{"compound": "Tc2FeAl3", "space_group": "Pmmm", "system": "(012) surface", "method": "DFT-r2SCAN", "work function [eV]": 4.36}